Computed values

Within HSE06, MoNTa(101) [P4/nmm] (8.6 Å thick film) (remark: doubtful: it includes the strain energy of another functional's geometry) is found to have a surface energy per unit area of 3.58 J/m^2.
Within HSEsol, AuCuPt2(11-20) [P63/mmc] (6.9 Å thick film) (remark: doubtful: it includes the strain energy of another functional's geometry) is found to have a surface energy per unit area of 1.89 J/m^2.
GeHf2(101) [I4/mcm] (8.2 Å thick film) was studied in MS-B86bl (remark: doubtful: it includes the strain energy of another functional's geometry), where its surface energy per unit area equals 2.08 J/m^2.
Ru2V3(110) [P4/mmm] (8.4 Å thick film) was studied in vdW-DF3-opt1 (remark: doubtful: it includes the strain energy of another functional's geometry), where its surface energy per unit area equals 2.90 J/m^2.
BiCuS2(100) [Fdd2] (7.6 Å thick film) was studied in r²SCAN, where its surface energy per unit area equals 0.18 J/m^2.
CuHf4Zn3(110) [P4/mmm] (4.6 Å thick film) was studied in BEEF-vdW (remark: doubtful: it includes the strain energy of another functional's geometry), where its surface energy per unit area equals 1.82 J/m^2.
Bi2Sc6Zn(10-10) [P-62m] (13.5 Å thick film) was studied in BEEF-vdW (remark: doubtful: it includes the strain energy of another functional's geometry), where its surface energy per unit area equals 1.00 J/m^2.
Within PET-OMAD-S (machine-learned potential), Mo3Nb2Ta(010) [Amm2] (4.8 Å thick film) is found to have a surface energy per unit area of 3.12 J/m^2.
La3Zn2(110) [I4/mmm] (7.9 Å thick film) was studied in PBEsol, where its surface energy per unit area equals 0.86 J/m^2.
Co8Ga(001) [I4/mmm] (5.2 Å thick film) was studied in PBEsol, where its surface energy per unit area equals 2.81 J/m^2.
Within PET-OMat-S (machine-learned potential), O7Ti2V2(010) [C2/m] (4.3 Å thick film) is found to have a surface energy per unit area of 1.11 J/m^2.
Ge2MgRu2(100) [I4/mmm] (8.4 Å thick film) was studied in r²SCAN, where its surface energy per unit area equals 1.78 J/m^2.
The (11-20) surface of YRh2PdGa4 [R-3m] (10.5 Å film) was studied in r²SCAN, where its surface energy per unit area equals 1.37 J/m^2.
Within PET-OMat-S (machine-learned potential), AuBiMg2Pd4(11-20) [R-3m] (4.5 Å thick film) is found to have a surface energy per unit area of 0.83 J/m^2.
Within rev-vdW-DF2, NbPt2ScSn2(100) [Pmn21] (6.6 Å thick film) (remark: doubtful: it includes the strain energy of another functional's geometry) is found to have a surface energy per unit area of 1.80 J/m^2.
Ba5Mg(100) [C2/m] (13.6 Å thick film) was studied in MACE-MPA-0 (machine-learned potential), where its surface energy per unit area equals 0.22 J/m^2.
BiInRh(110) [F-43m] (6.8 Å thick film) was studied in HSE06 (remark: doubtful: it includes the strain energy of another functional's geometry), where its surface energy per unit area equals 0.80 J/m^2.
Within optB86b-vdW, AuGa6Ru5(001) [Immm] (19.1 Å thick film) (remark: doubtful: it includes the strain energy of another functional's geometry) is found to have a surface energy per unit area of 1.97 J/m^2.
InSb3Se6(010) [P21/m] (6.1 Å thick film) was studied in MACE-MPA-0 (machine-learned potential), where its surface energy per unit area equals 0.29 J/m^2.
Within r2SCAN+rVV10, the (010) surface of TiTaO4 [P21/c] (9.4 Å film) (remark: doubtful: it includes the strain energy of another functional's geometry) is found to have a surface energy per unit area of 1.45 J/m^2.
Ag2BeS4Sn(100) [I-4] (11.3 Å thick film) was studied in HSE06, where its surface energy per unit area equals 0.70 J/m^2.
Within BEEF-vdW, Pb2S2SeSn(11-20) [P-3m1] (8.4 Å thick film) (remark: doubtful: it includes the strain energy of another functional's geometry) is found to have a surface energy per unit area of 0.24 J/m^2.
Within HSE03, AgHfSc(001) [Pnma] (18.1 Å thick film) (remark: doubtful: it includes the strain energy of another functional's geometry) is found to have a surface energy per unit area of 2.18 J/m^2.
The (010) surface of TaWMo2 [Imm2] (4.5 Å film) was studied in r²SCAN, where its surface energy per unit area equals 3.09 J/m^2.
Within r²SCAN, Cu2GeLa2Sn(11-20) [P-6m2] (6.6 Å thick film) is found to have a surface energy per unit area of 1.28 J/m^2.
AgLa2Si2(010) [C2/m] (6.6 Å thick film) was studied in PET-OMAD-S (machine-learned potential), where its surface energy per unit area equals 1.09 J/m^2.
Ga2O7Si2(110) [C2/m] (14.5 Å thick film) was studied in r2SCAN+D4, where its surface energy per unit area equals 0.84 J/m^2.
Within TM, B2Ti2W(100) [P4/mbm] (9.0 Å thick film) (remark: doubtful: it includes the strain energy of another functional's geometry) is found to have a surface energy per unit area of 3.88 J/m^2.
Within MS-PBEl, IrKS2(11-20) [P-3m1] (3.7 Å thick film) (remark: doubtful: it includes the strain energy of another functional's geometry) is found to have a surface energy per unit area of 0.56 J/m^2.
Within HSE06, AsMnO8Y2(100) [I-4m2] (10.6 Å thick film) is found to have a surface energy per unit area of 0.55 J/m^2.
L10 PtV(101) (19.8 Å thick film) was studied in r²SCAN, where its surface energy per unit area equals 2.40 J/m^2.
Within r2SCAN+D3(BJ)+SOC, Hg3Se4Sn(010) [Pmn21] (15.0 Å thick film) (remark: doubtful: it includes the strain energy of another functional's geometry) is found to have a surface energy per unit area of 0.17 J/m^2.